Zr₂TiNi₉ (#123) / DFT (r2SCAN) / lattice constant a 3.676 Å / lattice constant c 10.97 Å
Sc₃GaO₆ (#36) / DFT (r2SCAN) / lattice constant a 8.285 Å / lattice constant b 10.42 Å / lattice constant c 5.117 Å
ZrTiZnGa (#119) / DFT (r2SCAN) / lattice constant a 4.181 Å / lattice constant c 7.740 Å / density 6.732 g/cm³ / mean distance to the nearest neighbour 2.848 Å / shortest distance between two atoms 2.848 Å
Sb₂SSeTe, Pb-on-Sb substitution (site 4 of 6) in a sheet, site fraction 1/18 / DFT (r2SCAN) (remark: doubtful: the cells may differ in a second way, such as a distortion that only some of them made, so their differences needn't come from the stated change) / lattice constant a 4.089 Å / lattice constant b 21.32 Å / height between the outermost atoms 7.598 Å / mean distance from the doped site to its 6 nearest neighbours 3.169 Å / change in area per atom 0.997 %
MnNiS₄, P-on-S substitution (next to 1 Mn and 2 Ni) in a sheet, site fraction 1/24 / DFT (r2SCAN) / lattice constant a 3.344 Å / lattice constant b 5.799 Å / height between the outermost atoms 2.637 Å / mean distance from the doped site to its 3 nearest neighbours 2.243 Å / change in area per atom 0.900 %
ScTl2BiS4 (P2/m), Cd substituting for Bi, 1 in 4 / DFT (r2SCAN) / lattice constant a 6.908 Å / lattice constant b 3.920 Å / lattice constant c 7.655 Å / mean distance from the doped site to its 6 nearest neighbours 2.736 Å / change in volume per atom -2.327 %
ScHfMo₄ (#216) / DFT (r2SCAN) / lattice constant a 7.554 Å
A15 V₃Pt (#223) / DFT (r2SCAN) / lattice constant a 4.784 Å [measured: a = 4.814 Å (A15)]